Simulation summary

crystal & case & theory & remark & energy relative to the polar o-phase (Pca2_1) [meV per formula unit] \\
\hline
monoclinic (P21/c) ZrO$_2$ with Al on 6.25% and Y on 6.25% of cation sites and compensating vacancies on 3.12% of O sites & stress-free, one quasi-random Zr28Al2Y2O62 cell & r²SCAN & not checked against measurements; a more distorted form of the stress-free polar phase is lower & -51.1 \\
monoclinic HfO$_2$, space group P21/c, doped with erbium (12.5% of cation sites) and containing 3.12% compensating oxygen vacancies & stress-free, one quasi-random Hf28Er4O62 cell & r²SCAN & not checked against measurements & -36.3 \\
In+Ta co-substituted ZrO$_2$ with the tetragonal P42/nmc structure (cation-site fractions: 3.12% In, 3.12% Ta) & stress-free, one quasi-random Zr30InTaO64 cell & DFT-LDA & the same calculation in r2SCAN+rVV10 missed its lab check & 15.2 \\
t-phase Hf$_{0.5}$Zr$_{0.5}$O$_2$ (P42/nmc) with 18.8% In (cation-site basis) and 4.69% compensating O vacancies (O-site basis) & stress-free, one quasi-random Hf13Zr13In6O61 cell & HSE06 on r2SCAN+rVV10 geometries & the same calculation in r2SCAN+rVV10 missed its lab check; the polar phase is strongly distorted; a more distorted form of the stress-free polar phase is lower; the tetragonal cell is distorted, and is tetragonal only on average; nearer to cubic than to tetragonal & -40.9 \\
t-phase ZrO$_2$ (P42/nmc) with 6.25% Pb (cation-site basis) and 3.12% compensating O vacancies (O-site basis) & stress-free, one quasi-random Zr30Pb2O62 cell & r2SCAN+rVV10 & this method missed its lab check & 12.4 \\
P21/c monoclinic phase of ZrO$_2$ with Gd dopants on 6.25% of cation sites and Ta co-dopants on 6.25% & stress-free, one quasi-random Zr28Gd2Ta2O64 cell & DFT-LDA & not checked against measurements & -31.4 \\
monoclinic Hf$_{0.5}$Zr$_{0.5}$O$_2$, space group P21/c, doped with manganese (3.12% of cation sites) and containing 1.56% compensating oxygen vacancies & stress-free, one quasi-random Zr16Hf15MnO63 cell & r2SCAN+rVV10 & not checked against measurements & -37.2 \\
monoclinic HfO$_2$, space group P21/c, doped with cobalt (3.12% of cation sites) and containing 1.56% compensating oxygen vacancies & stress-free, one quasi-random Hf31CoO63 cell & r2SCAN+rVV10 & not checked against measurements & -46.5 \\
monoclinic (P21/c) ZrO2 with Y on 3.12% of the cation sites and Ta on 3.12% of the cation sites & stress-free, one quasi-random Zr30YTaO64 cell & r²SCAN & not checked against measurements & -47.3 \\
antipolar orthorhombic (Pbca) HfO$_2$ doped with 6.25 cat.% Cd, charge-compensated by oxygen vacancies on 3.12% of the O sites & stress-free, one quasi-random Hf30Cd2O62 cell & r²SCAN & not checked against measurements & -19.1 \\
Si:HfO$_2$, monoclinic P21/c, with Si on 3.12% of cation sites and uncompensated V_O on 3.12% of O sites & stress-free, one quasi-random Hf31SiO62 cell & GGA-PBEsol & not checked against measurements & -74.0 \\
non-polar orthorhombic (Pbcn) Hf0.75Zr0.25O2 with uncompensated vacancies on 3.12% of the O sites & stress-free, one quasi-random Hf24Zr8O62 cell & r²SCAN & not checked against measurements & 65.4 \\